| compound | space group | functional | theoretical lowest direct bandgap [eV] |
|---|---|---|---|
| ReCa3H7 | P63/mmc, hexagonal | HSE06@PBE | 2.417 |